Calculated properties

crystal & space group & theory & result \\
\hline
PbAlO(BO3) & Pnma & r²SCAN & bulk modulus B0 87 GPa \\
delta-erbium sesquisulfide & - & B3LYP & cell parameter a 10.175 Å; unit-cell edge length b 4.039 Å; c-axis lattice parameter 17.770 Å; beta 98.59 degrees \\